formula, space group, case, theory, remark, result
bulk solid GaF3, R-3c, etch reaction GaF3(s) + 2 H2(g) → GaH2F(g) + 2 HF(g), r²SCAN+rVV10, -, "overall reaction energy, normalised to the number of atoms removed 3.98 eV"
β-Ga2O3, C2/m, "Ca on Ga's site next to a vacancy of Ga, on the Ga site with 4 O neighbours at a mean 1.84 Å and the Ga site with 6 O neighbours at a mean 2.00 Å, net spin 2 μB at charge +2 and 1 μB at charge +1, in a metastable form at charge +2 and +1", hybrid DFT (HSE06), "one charge is never the lowest (negative U); the same atoms are lower as another defect; may be a broken-symmetry spin state; the carrier changes its orbital on the way; the host also self-traps holes; from an extrapolated curve; such barriers missed their lab check, and real ones can be far lower", "height of the crossing point above the initial-state minimum in the configuration coordinate diagram, hole capture at q = +1 0.20 eV; hole capture barrier from Marcus theory (initial charge state +1) 0.21 eV"